Calculated properties

Task: estimate the result of a mean-field microkinetic model on rev-vdW-DF2 (worse than guessing on published processes) for thermal ALD of rhodium on Rh(100) with RhCp(CO)2 as the precursor and H2O as the co-reactant (doses: 10 Pa for 2 s then 100 Pa for 10 s, with 5 s purges) (remark: this model missed its lab check; the precursor already loosens a ligand as it lands; the model has no sink for the precursor's carbon, so any that stays limits growth; saturation is unsure, as dense layers rebuild the surface; no growth of Rh, with solid C favoured; that may be false, as this functional puts deposition too far uphill).
Answer: net number of Rh atoms deposited per unit area per cycle at 100 °C 0.00 atoms/nm²